Computed values

At the r²SCAN+rVV10 level, a film of iron diarsenide (010) on ZnPdF₆(011̄2) shows a work of interfacial separation of 1.68 J/m^2, a shortest nearest-neighbor distance across the interface of 1.74 angstrom and an interface dipole barrier of -2.60 eV.